Computed values

Formula; Symmetry; Case; Method; Remark; Result
AuAl (0001); P63/mcm; film thickness 4.8 Å; r²SCAN+SOC; -; specific surface energy 1.01 J/m2
CoPtZn2; P4/mmm; substitutional aluminum impurity at the zinc site, substituted fraction x = 1/16; SevenNet-l3i5 (machine-learned potential); -; substitution energy -1.02 eV
Sb2CuCS2; Cm; -; DFT (PBEsol); -; "length of lattice vector a 6.234 Å; unit-cell parameter b 3.603 Å; cell length c 9.782 Å; mass density 5.792 g/cm3; average nearest-neighbor distance ⟨dNN⟩ 2.340 Å; Cu–neighbour distance averaged over the 4 closest atoms 2.236 Å"
Sr2Ag4ZnSn3; P-4m2; neutral Ag vacancy (site 2 of 3), 30-atom cell; DFT (r2SCAN); -; DOS near EF (about ±0.4 eV) 0.454 states/eV per atom
SrMgAu2Zn2 (11-20); P-3m1; film thickness 4.5 Å; DFT (r2SCAN); -; DOS near EF (about ±0.2 eV) 0.495 states/eV per atom
CaCo2B2N; I4/mmm; -; DFT (LDA); doubtful: it includes the strain energy of another functional's geometry; formation enthalpy -0.76 eV atom⁻¹
LaAgAl4Ge2; R-3m; -; PET-OMat-S (machine-learned potential); -; mean atomic volume 21.3 Å³/atom
trilithium tantalate; P2/c; substitutional zinc impurity at the lithium site (site 3 of 3), substituted fraction x = 1/12; SCAN+rVV10; doubtful: it includes the strain energy of another functional's geometry; substitution energy 4.50 eV
MoRuNi; P21/m; -; BEEF-vdW; doubtful: it includes the strain energy of another functional's geometry; formation enthalpy -0.04 eV atom⁻¹
Ti4MoCu3; P4/mmm; neutral molybdenum vacancy defect, relative to the pure elements, supercell of 32 atoms; DFT (PBEsol); -; defect formation enthalpy ΔHf 2.03 eV
Sr3SiS; Imma; -; MACE-MPA-0 (machine-learned potential); -; formation enthalpy -0.92 eV atom⁻¹
ordered Sn0.25Ge0.6875Si0.0625; P3m1; neutral tin vacancy defect (site 4 of 4), relative to the pure elements, supercell of 48 atoms; DFT (r2SCAN); doubtful: a label or description may not fit the structure that was computed; defect formation enthalpy ΔHf -0.21 eV
Ba2ScIrO6; Fm-3m; Br substituting for O, 1 in 18; MACE-MPA-0 (machine-learned potential); -; substitution energy 3.45 eV
TiAl5 (100); Cmmm; film thickness 7.9 Å; EAM (force field); -; specific surface energy 0.85 J/m2
Y6MnSn2 (10-10); P-62m; film thickness 14.0 Å; hybrid DFT (HSE06); -; computed band gap 0.00 eV
RbLiTeCl6 (11-20); P312; film thickness 9.9 Å; mBEEF; doubtful: it includes the strain energy of another functional's geometry; specific surface energy 0.25 J/m2
Cs2PoCl2Br4; I4/mmm; -; DFT (r2SCAN); -; mean atomic volume 37.0 Å³/atom
Nb2CN; P-6m2; -; DFT (r2SCAN); -; DOS near EF (about ±0.4 eV) 0.381 states/eV per atom
ordered Mg0.25Cd0.75Se0.25Te0.75; Amm2; neutral selenium vacancy defect, 32-atom simulation cell; hybrid DFT (HSE06); -; "average displacement of first-nearest-neighbor atoms away from the defect site -0.219 Å; largest displacement of a host atom 0.893 Å"
KIrS2; R3m; (11-20) surface, 9.2 Å film; DFT (r2SCAN); -; "average nearest-neighbor distance ⟨dNN⟩ 2.500 Å; slab thickness between the outermost nuclei 8.662 Å; minimum interatomic distance 2.250 Å"
dinickel germanide; P63/mmc; substitutional gallium impurity at the nickel site (11-fold site), substituted fraction x = 1/24; PET-OMat-S (machine-learned potential); -; substitution energy 1.40 eV
ZrSiC2; P3m1; In substituting for Zr, 1 in 9; r²SCAN-L; -; substitution energy 2.79 eV
ordered Sc3As2Se0.5S0.5; C2; -; PET-OMat-S (machine-learned potential); -; "polycrystalline shear modulus in the Voigt-Reuss-Hill approximation 54.01 GPa; VRH-averaged elastic modulus E 133.8 GPa; frequency of the highest optical mode at Γ in the computed cell 260.1 cm^-1; Sc3As2Se–Sc3As2S mixing energy (C2/c endmembers as reference) 0.550 meV per atom; Poisson's ratio (Voigt–Reuss–Hill average) 0.239; polycrystalline P-wave velocity 5.811 km/s"
Ir2Co (100); C2/m; film thickness 14.0 Å; SOGGA; -; magnetic moment 0.65 μB per atom
Cu2HgGeSe2Te2; Fmm2; neutral selenium-on-germanium antisite defect, relative to the pure elements, supercell of 32 atoms; DFT (LDA); doubtful: it includes the strain energy of another functional's geometry; defect formation enthalpy ΔHf 1.30 eV
ordered Mg0.2Cd0.2Hg0.6S; R3m; -; hybrid DFT (HSE06); -; mean atomic volume 25.2 Å³/atom
Ge3Se4; C2/m; (010) surface, 3.7 Å film; DFT (PBEsol); -; WF 4.75 eV
BaPt2P2; I4/mmm; -; r²SCAN+SOC; -; DOS near EF (about ±0.4 eV) 0.384 states/eV per atom
HfPd6Zn5; Cmmm; (010) surface, 12.0 Å film; PET-OMat-S (machine-learned potential); -; specific surface energy 1.13 J/m2
ilmenite-type CoMnO3; -; neutral manganese self-interstitial, relative to the pure elements, supercell of 40 atoms; DFT (PBEsol); -; defect formation enthalpy ΔHf 1.35 eV
Ti4Nb2Mo; P-1; (001) surface, 12.1 Å film; hybrid DFT (HSE06); -; WF 3.85 eV
Fe3Ir; Pmmn; -; DFT (PBEsol); doubtful; formation enthalpy -0.08 eV atom⁻¹